At the r2SCAN+rVV10 level, amorphous (Ga2O3)0.418(SnO2)0.582 (remark: a learned potential made the glass) shows a vibrational specific heat (harmonic, T = 500 K) of 0.511 J g⁻¹ K⁻¹ and a vibrational specific heat (harmonic, T = 600 K) of 0.529 J g⁻¹ K⁻¹.